{"formula": "anatase titanium dioxide", "sg": "I41/amd", "case": "at 4.5 GPa", "xc": "PBE", "enthalpy relative to the Fd-3m structure [meV/atom]": -379.9}